{"compound": "YBi2O4Br", "space_group": "P4/mmm", "system": "Se substituting for Br, 1 in 4", "method": "DFT-PBEsol", "lattice parameter a [Å]": 3.855, "c-axis lattice parameter [Å]": 9.014, "average distance from the dopant site to its 20 nearest neighbors [Å]": 3.599, "change in cell volume per atom [%]": -1.326}